crystal	space group	theory	remark	ΔE_f [eV per atom]
BiY3O4Se2	No. 38	LDA	doubtful: it includes the strain energy of another functional's geometry	-2.83
La2Si2O7	C2/m	BEEF-vdW	-	-3.26
Fe2Ti3ZrAs3	No. 38	r²SCAN	-	-0.76
AlRh2Mo	No. 123	r²SCAN	-	-0.65
Y2CuTe	Cmcm	r²SCAN+SOC	doubtful: it includes the strain energy of another functional's geometry	-0.89
HPbOI	No. 62	SevenNet-0 (machine-learned potential)	-	-1.04
HgCd3Zn2S4Se2	No. 1	PBEsol+D3(BJ)	doubtful: it includes the strain energy of another functional's geometry	-0.55
CuHfSc2	No. 123	HSE	doubtful: it includes the strain energy of another functional's geometry	-0.09
Al2GaSe3	No. 12	rev-vdW-DF2	-	-0.68
GaZnAg	No. 156	HSE	doubtful: it includes the strain energy of another functional's geometry	0.00
Pb5SnSeTe5	No. 6	HSE	-	-0.45
Re3S3Se2Te	No. 8	LDA	doubtful: it includes the strain energy of another functional's geometry	-0.27